With optB86b-vdW on r2SCAN geometries, we obtain for diffusion of interstitial iridium in hexagonal TiB<sub>2</sub> (P6/mmm) (remark: not checked against measurements; may not be converged with the cell's size) a dissolution energy of Ir at the rate-limiting saddle point (reference: bulk iridium) of 11.61 eV.
With RPBE on r2SCAN geometries, we obtain for diffusion of interstitial iridium in hexagonal HfB<sub>2</sub> (P6/mmm) (remark: not checked against measurements; may not be converged with the cell's size) a dissolution energy of Ir at the rate-limiting saddle point (reference: bulk iridium) of 12.20 eV.
With RPBE on r2SCAN geometries, we obtain for diffusion of interstitial iridium in hexagonal ZrB<sub>2</sub> (P6/mmm) (remark: not checked against measurements; may not be converged with the cell's size) a dissolution energy of Ir at the rate-limiting saddle point (reference: bulk iridium) of 10.99 eV.
Calculations on diffusion of interstitial indium in tetragonal IrO<sub>2</sub> (P4<sub>2</sub>/mnm) with optB86b-vdW on r2SCAN geometries (remark: not checked against measurements; a structure wasn't relaxed in its final electronic state) yield a dissolution energy of In at the rate-limiting saddle point (reference: bulk indium) of 4.52 eV.
Calculations on diffusion of interstitial iron in hexagonal Ti (P6<sub>3</sub>/mmc) with optB86b-vdW on r2SCAN geometries (remark: not checked against measurements) yield a dissolution energy of Fe at the rate-limiting saddle point (reference: bulk iron) of 1.10 eV.
Calculations on diffusion of interstitial zinc in cubic Nb (Im-3m) with r²SCAN (remark: not checked against measurements) yield a dissolution energy of Zn at the rate-limiting saddle point (reference: bulk zinc) of 2.92 eV.